Computed values

Crystal & System & Functional & Remark & Zn 1s BE shift (initial state only) vs. mean Zn BE of the defect-free film [eV] & Initial-state ΔBE(Zn 1s) vs. the same atom without the defect [eV] \\
\hline
reduced-density amorphous InGaZnO$_{4}$ (ρ = 5.53 g cm⁻³) & Zn atom (bonded to 4 O; 2.35 Å from the defect) at interstitial H (charge -1; as a hydroxyl; nearest metals Ga at 2.3 Å, Zn at 2.4 Å, Zn at 2.7 Å, Ga at 2.8 Å and In at 2.9 Å) & DFT (r2SCAN) & not checked against measurements; a learned potential made the glass; metals trap two of the electrons, and in HSE06 such forms are almost never as stable as charge +1; without the cell's charged background, about 0.2 eV higher per unit of positive charge; with the core hole its sign may differ & 0.21 & -0.16 \\